{"compound": "clean Si(111)-2×2 with adatoms", "system": "reaction SiH3Cl(g) → SiH2Cl* + H* (dissociative adsorption; SiH2Cl goes to the Si rest atom and H to the Si adatom) at an adatom and the nearest rest atom (bare Si and bare Si), 1.54 nm² cell", "method": "r2SCAN+rVV10", "remark": "its k-points omit Γ, so the gap may be too wide", "calculated gap of the thin slab with its surface states (before the step) [eV]": 0.78, "calculated gap of the thin slab with its surface states (at the transition state) [eV]": 0.68, "calculated gap of the thin slab with its surface states (with the products adsorbed) [eV]": 0.69}